When a vacancy–H defect pair (V_Hf–Hᵢ) in monoclinic hafnium dioxide (M_tot = 1 μ_B at q = 0, M_tot = 0 μ_B at q = -1) is calculated with DD-r2SCAN + one-dimensional multiphonon theory with HSE06 coupling (remark: the host also self-traps holes; from an extrapolated curve; near or past the s-wave limit, so it only shows fast capture; such values missed their lab check badly, and real capture can be far faster), the direct nonradiative multiphonon hole capture cross section at T = 300 K, initial charge state -1 is 5.6e-14 cm².

We ran r2SCAN + one-dimensional multiphonon theory with HSE06 coupling on interstitial Ru in 4H-SiC [P63mc] (net spin 0 μB at charge 0 and 1 μB at charge -1) (remark: one charge is never the lowest (negative U); from an extrapolated curve; such values missed their lab check badly, and real capture can be far faster) and found that its direct multiphonon electron capture cross-section at 300 K, charge state 0 is 2.6e-15 cm².

We ran HSE06 + one-dimensional multiphonon theory on a C–H defect pair (C_O–Hᵢ) in alpha-aluminium oxide (spin magnetic moments of 1 and 0 μB in charge states +2 and +1, respectively, metastable in charge state +2) (remark: one charge is never the lowest (negative U); such values missed their lab check badly, and real capture can be far faster) and found that its direct nonradiative multiphonon hole capture cross section at T = 300 K, initial charge state +1 is 2.7e-18 cm², its direct nonradiative multiphonon hole capture cross section at T = 150 K, initial charge state +1 is 3.7e-19 cm², its direct nonradiative multiphonon hole capture cross section at T = 450 K, initial charge state +1 is 6.5e-18 cm², its direct multiphonon hole capture coefficient at 300 K for the defect in charge state +1 is 2.2e-11 cm³/s and its local Arrhenius activation energy of the cross-section for capturing a hole at charge +1, near 300 K is 0.06 eV.

We ran HISS + one-dimensional multiphonon theory with HSE06 coupling on a Se-on-O substitution (Se_O) in monoclinic zirconium oxide [P2₁/c] (O site with 4 Zr ligands, mean bond length 2.21 Å, net spin moment 0 μB when the charge is +4 and 1 μB when it is +3, metastable geometry at charge +3) (remark: it has rearranged away from the named sites; one charge is never the lowest (negative U); the carrier changes its orbital on the way; the host also self-traps holes; the repulsion is overstated; depends on where the coupling is taken; such values missed their lab check badly, and real capture can be far faster) and found that its direct nonradiative multiphonon hole capture cross section at T = 300 K, initial charge state +3 is 1.4e-24 cm².

When a Te-on-O substitution (Te_O) in zinc(II) oxide (M_tot = 0 μ_B at q = +2, M_tot = 1 μ_B at q = +1) is calculated with DD-r2SCAN + one-dimensional multiphonon theory with HSE06 coupling (remark: a lower electronic state was found; one vibration describes it poorly; such values missed their lab check badly, and real capture can be far faster), the direct nonradiative multiphonon hole capture cross section at T = 300 K, initial charge state +1 is 2.2e-20 cm².